Calculated properties

formula, space group, system, method, work function Φ [eV]
B1 N4 Zr5(100) surface, "I4/m, No. 87", terminated by a half-occupied layer of ZrN over ZrB, r2SCAN, 3.0